| Formula | Space group | Case | Method | Calculated direct gap Eg,dir [eV] |
|---|---|---|---|---|
| Y2ScN3 | Immm | (010) surface, 9.5 Å film | HSE06 hybrid DFT | 1.162 |
| Be2CdSe3(010) surface | Fdd2 | film thickness 5.8 Å | HSEsol | 3.145 |
| CaZnAs | C2/m | (010) surface, 4.2 Å film | HSE12s | 1.073 |
| Cd3ZnSe3Te(010) surface | Cm | film thickness 6.4 Å | HISS | 2.943 |